DFT results

Task: estimate the PBEsol+DMFT result for Rb4MnBr6 in R-3c.
Answer: long-time d-shell moment in the paramagnet (maximum over sites) 4.882 Bohr magnetons and largest instantaneous d-shell moment m_inst 4.894 Bohr magnetons

Q: What does PBEsol+DMFT give for Sn substituting for Ga in Ga2MnWO8 in Cmmm (1 in 8)?
A: The long-time d-shell moment in the paramagnet (maximum over sites) is 3.107 Bohr magnetons and the largest instantaneous d-shell moment m_inst is 3.290 Bohr magnetons.